LAK on r2SCAN geometries gives an O atom (bonded to 2 In and 1 Ga; 3.40 Å from the defect) at interstitial H (charge -1; as H on metal; nearest metals Ga at 1.5 Å, Ga at 3.6 Å, Ga at 3.6 Å and Zn at 3.9 Å) in a-InGaZnO<sub>4</sub> (low density, 4.75 g/cc) (remark: such values missed their lab check; a learned potential made the glass; usually not the lowest form at this charge; the sign means little, as η is near 1) a ¹⁷O QCC (C_Q) of 3.91 MHz.